DFT results

Calculations on LaHgSbS in #166 (biaxially strained by -1.2% in the (0001) plane) with DFT (PBEsol) yield an average volume per atom of 27.5 A^3/atom.

Calculations on HgInGa₄Se₈ in #111 (biaxially strained by +0.5% in the (001) plane) with DFT (r2SCAN) yield an average volume per atom of 26.8 A^3/atom.